| formula | space group | method | electronic permittivity by r2SCAN | measured |
|---|---|---|---|---|
| GaScSrBaO₅ | #5 | r²SCAN | 3.80 | - |
| InS | #64 | r²SCAN | 10.16 | - |
| GaSiAsSe | #160 | r²SCAN | 8.12 | - |
| BeMg₇Si₁₆O₄₀ | #3 | r²SCAN | 2.22 | - |
| ZnSi₂CN₂ | #119 | r²SCAN | 5.35 | - |
| β-Bi₂O₃ | - | r²SCAN | 5.71 | - |
| SiC | #61 | r²SCAN | 6.45 | SiC (phase not stated): electronic permittivity 6.7 (approximate) |
| RbAlTe2 | I4/mcm | r²SCAN | 5.43 | - |
| Al₂W₃P₂O₈S₆ | #150 | r²SCAN | 5.71 | - |
| ZnAlIrO4 | Imma | r²SCAN | 4.58 | - |
| ordered Hg₀.₅Cd₀.₅CO₃ | #148 | r²SCAN | 3.50 | - |
| In₄HgP₄S | #160 | r²SCAN | 9.48 | - |
| AgScP2S6 | P-31c | r²SCAN | 6.14 | - |
| Al3SiP2ON7 | Pm | r²SCAN | 3.82 | - |
| HgIn2Te4 | P212121 | r²SCAN | 9.85 | HgIn2Te4 (defect stannite, I-42m): electronic permittivity 8.57 (single crystal, in the basal plane, 300 K, infrared reflectivity) |
| AlGaHgSiAs₄ | #82 | r²SCAN | 12.12 | - |
| Al₂InZnAs₃Se | #160 | r²SCAN | 8.58 | - |
| LiGe₂Br₅ | #12 | r²SCAN | 5.11 | - |
| La3BiO7 | Cmcm | r²SCAN | 4.59 | - |
| chalcopyrite CuBS₂ | - | r²SCAN | 7.77 | - |
| LiZn14Pd4AlO20 | P-42m | r²SCAN | 4.73 | - |
| ordered Ga₂Te₁.₇₅Se₁.₂₅ | #1 | r²SCAN | 8.35 | - |
| Be₂MgN₂ | #164 | r²SCAN | 4.37 | - |
| PdNiCa₂O₆ | #12 | r²SCAN | 9.52 | - |